First-principles data

ordered CaSn0.5Ge0.5 [Amm2], In atom occupying a Sn lattice site, 12.5% In doping | r²SCAN | lattice parameter along the a axis 4.201 angstrom | length of lattice vector b 4.715 angstrom | c-axis length 11.16 angstrom | average of the 2 shortest interatomic distances from the doping site 2.764 angstrom | relative variation of the volume per atom 0.176 %